Q: What does r2SCAN+rVV10 give for the (110) facet of Li$_{3}$SnGe$_{2}$ (Cmcm) (remark: perhaps lowered by a distortion)?
A: The surface energy per unit area is 0.5 J/m^2.

Q: What does r²SCAN give for the (10-17) facet of KLuO$_{2}$ (R-3m)?
A: The surface energy per unit area is 0.8 J/m^2.

Q: What does r²SCAN give for the (10-13) facet of In$_{2}$AlF$_{9}$ (P321)?
A: The surface energy per unit area is 0.8 J/m^2.

Task: estimate the r²SCAN result for the (01-12) facet of ThMg$_{2}$Bi$_{2}$ (P-3m1).
Answer: surface energy per unit area 0.4 J/m^2

Task: estimate the r2SCAN+rVV10 result for monoclinic SnHgAg2Te2Se2 (001) (C2).
Answer: surface energy per unit area 0.4 J/m^2

Q: What does r²SCAN give for the (21-30) surface of Sc2O2S (P63/mmc)?
A: The surface energy per unit area is 1.1 J/m^2.

Q: What does r²SCAN give for the (001) surface of CsYFe4As4 (P4/mmm)?
A: The surface energy per unit area is 0.3 J/m^2.

Q: What does r²SCAN give for the (110) facet of MgAs$_{4}$ (P2$_{1}$/c)?
A: The surface energy per unit area is 0.6 J/m^2.